Calculated properties

[r²SCAN with HSE06 band edges] CuBSeS (space group No. 9), Mn_Cu center: zero phonon line (hole capture at charge 0) = 1.72 eV, relaxation energy (hole capture at charge 0) = 0.10 eV, emission peak if radiative (hole capture at charge 0) = 1.62 eV, emission width at 300 K (hole capture at charge 0) = 0.17 eV